First-principles data

Sc₅RuPd₄ (110) [No. 123], thickness t = 4.6 Å; PBEsol; work function: 3.61 eV
Hf₃ZrC₂Sn₂ (112̄0) [No. 156], thickness t = 8.3 Å; HISS; work function: 3.69 eV
Ca₃Ni₄In₄, (001) surface slab, slab thickness of about 8 Å, surface indexed in the ordered cell; HSE06 (remark: doubtful: this k-mesh is coarse for a metal); work function: 3.98 eV
VNi₂Al (110) [No. 123], thickness t = 3.7 Å; HSE06 (remark: doubtful: the cells may be in different spin or electronic states, so their differences needn't come from the stated change); work function: 4.29 eV
Ti2Pt3Zn [C2/m], (100) surface, 8.2 Å film; HSE12; work function: 4.12 eV
In₃Ga₂Sn₂ (100) [No. 12], thickness t = 15.3 Å; r2SCAN+SOC (remark: doubtful); work function: 4.05 eV
Ce₂Ru₂Al (010) [No. 64], thickness t = 9.9 Å; PBEsol; work function: 2.56 eV
CaCoMnGe₂ (100) [No. 119], thickness t = 5.9 Å; GAM (remark: doubtful); work function: 3.61 eV
BaCoSi2 [Pmmn], (100) surface, 7.7 Å film; HSE06; work function: 2.94 eV
V₄ZnGeC₂ (112̄0) [No. 187], thickness t = 7.3 Å; r2SCAN; work function: 3.97 eV
Ni₂AgIn₂ (0001) [No. 164], thickness t = 10.4 Å; r2SCAN+rVV10; work function: 4.35 eV
SrLa₅Au₆ (010) [No. 65], thickness t = 7.9 Å; HSE06; work function: 2.83 eV
ZrRuAl (101̄0) [No. 189], thickness t = 21.0 Å; HSE12s; work function: 3.88 eV
Ca₂MnI₆, Ag_Mn in a sheet, 1 out of 4; LDA; work function: 6.38 eV
Pd7In3 [C2/m], (110) surface, 7.8 Å film; r2SCAN+SOC; work function: 4.47 eV
In₂Se (101̄0) [No. 164], thickness t = 10.5 Å; rMS-RPBEl; work function: 3.55 eV
MgLa₃Al₂ (112̄0) [No. 164], thickness t = 8.0 Å; HSE06; work function: 3.26 eV
ZrTiSiGe (010) [No. 6], thickness t = 16.6 Å; r2SCAN; work function: 3.71 eV
MgRhSi2 [Cmcm], (010) surface, 17.9 Å film; v2-sregTM; work function: 3.62 eV
Nb₅WMo₄ (101) [No. 123], thickness t = 9.4 Å; HSE06 (remark: doubtful: the cells may differ in a second way, such as a distortion that only some of them made, so their differences needn't come from the stated change); work function: 3.75 eV
CaHgSn [P63mc], (10-10) surface, 16.6 Å film; HSE06 (remark: doubtful); work function: 4.11 eV
NbInS₂ (112̄0) [No. 187], thickness t = 9.8 Å; HSE06; work function: 4.30 eV
NiAs-type TiSe (112̄0) [No. 194], thickness t = 6.7 Å; WC; work function: 3.99 eV
IrIn₃ (110) [No. 62], thickness t = 11.1 Å; PBEsol; work function: 4.27 eV